Simulation summary

- ordered Hg<sub>0.4</sub>Zn<sub>0.6</sub>S (Imm2), (010) slab, d<sub>slab</sub> = 9.9 Å: GAM ionization energy 5.73 eV